First-principles data

C18H12CrN3O2 (P-1, No. 2) | r2SCAN+rVV10 | CBM effective mass 9.00 mₑ
Ca2Cu (C2/m, No. 12) | r2SCAN | shortest Cu–Cu bond length 2.46 angstrom | NN Ca–Cu separation 2.99 angstrom